Crystal  Space group  Case  Method  Remark  Result  measured
ordered Sc0.5Ga0.5N  P3m1, No. 156  -  DFT (PBE)  -  atomic volume 10.7 A^3/atom  -
Ga3PAs2  I-4m2  -  SevenNet-l3i5 (machine-learned potential)  -  enthalpy of formation -0.37 eV atom⁻¹  -
WMo2N3  C2/m, No. 12  (001) in-plane biaxial strain of +1%  DFT (PBEsol)  -  maximum distance from W to its first-shell neighbors 2.170 Å; relative change in the (001) interplanar spacing -0.587 %  -
TiTaWN3  Pm, No. 6  at 3 GPa  DFT (r2SCAN)  -  atomic volume 10.1 A^3/atom  -
Ge3Si3P4As2  -  sheet, +4% biaxial strain in its plane  HSE06@PBE  doubtful  E_vac − E_CBM 3.83 eV  -
beta′-AgZn  -  uniaxially strained by +2% along [111]  DFT (r2SCAN)  -  calculated Eg 0.00 eV  unstrained AgZn (phase not stated): band gap = 0 eV (metallic, no gap)
ScNi6AsP3  P-6m2, No. 187  uniaxially strained by +2.4% along [0001]  rev-vdW-DF2  -  electronic density of states near the Fermi level (within about 0.4 eV) 0.549 states/eV per atom; E(ε) − E(0) 3.721 meV per atom; axial stress under uniaxial loading (tensile positive) 4.205 GPa  -
CoRhAl2  Imm2  -  MACE-MPA-0 (machine-learned potential)  -  GH 105.8 GPa; E_Hill 269.0 GPa; VRH Poisson's ratio 0.271; polycrystalline longitudinal elastic wave velocity vl 6.898 km s⁻¹; transverse wave speed cT in a polycrystalline solid 3.864 km s⁻¹; Debye characteristic temperature from elastic data 549.6 K  -